DFT results

Crystal  Symmetry  Functional  Result
ZrRuSb  F-43m  r²SCAN+rVV10  γ (most stable face and termination) 0.75 J/m2; WF of the most easily formed facet in its most stable termination 4.13 eV
kesterite-type ZnCu2GeTe4  -  r²SCAN+rVV10  γ (most stable face and termination) 0.41 J/m2
rhombohedral Sc8N5  R-3m  r2SCAN  γ (most stable face and termination) 1.48 J/m2; WF of the most easily formed facet in its most stable termination 4.30 eV
MgHgSn2As4  I-4  r²SCAN+rVV10  γ (most stable face and termination) 0.62 J/m2
trigonal Rh3Mg2Sb  P-3m1  r2SCAN  γ (most stable face and termination) 1.07 J/m2; WF of the most easily formed facet in its most stable termination 4.47 eV
ZrIrSi  Pnma  r²SCAN+rVV10  γ (most stable face and termination) 2.47 J/m2
Fe5Al8  I-43m  r2SCAN  γ (most stable face and termination) 1.48 J/m2
orthorhombic Bi2Zr3Te  Cmcm  r²SCAN+rVV10  γ (most stable face and termination) 0.74 J/m2
tetragonal Sc8Te  I4/mmm  r²SCAN+rVV10  γ (most stable face and termination) 0.85 J/m2; WF of the most easily formed facet in its most stable termination 3.14 eV
CaSc2Rh3  P4/mmm  r2SCAN  γ (most stable face and termination) 0.68 J/m2; WF of the most easily formed facet in its most stable termination 2.95 eV
cubic Sc3SiC  Pm-3m  r2SCAN  γ (most stable face and termination) 1.10 J/m2; WF of the most easily formed facet in its most stable termination 3.02 eV
ScZr2N3  P-3m1  r2SCAN  γ (most stable face and termination) 1.55 J/m2; WF of the most easily formed facet in its most stable termination 2.02 eV
rhombohedral Sc5Li3S8  R-3m  r²SCAN+rVV10  γ (most stable face and termination) 0.65 J/m2; WF of the most easily formed facet in its most stable termination 3.43 eV
zirconium tin carbide MAX phase  P6_3/mmc  r2SCAN  γ (most stable face and termination) 1.31 J/m2; WF of the most easily formed facet in its most stable termination 5.15 eV
orthorhombic NiMg4La  Pmma  r2SCAN  γ (most stable face and termination) 0.88 J/m2; WF of the most easily formed facet in its most stable termination 3.27 eV
Y8CN3  R-3m  r²SCAN+rVV10  γ (most stable face and termination) 1.09 J/m2; WF of the most easily formed facet in its most stable termination 3.91 eV
tetragonal Co4FeMn3  P4/mmm  r2SCAN  γ (most stable face and termination) 1.57 J/m2; WF of the most easily formed facet in its most stable termination 3.82 eV
hexagonal Au3Sr7  P6_3mc  r2SCAN  γ (most stable face and termination) 0.41 J/m2; WF of the most easily formed facet in its most stable termination 2.56 eV
rhombohedral MoZr4C5  R-3m  r2SCAN  γ (most stable face and termination) 1.46 J/m2; WF of the most easily formed facet in its most stable termination 3.80 eV
orthorhombic Pt3La2Si  Pmm2  r²SCAN+rVV10  γ (most stable face and termination) 1.24 J/m2
monoclinic Ti6ON5  C2/m  r2SCAN  γ (most stable face and termination) 1.46 J/m2; WF of the most easily formed facet in its most stable termination 2.58 eV
hexagonal Tl3Pd2Gd3  P-62m  r2SCAN  γ (most stable face and termination) 0.83 J/m2; WF of the most easily formed facet in its most stable termination 3.95 eV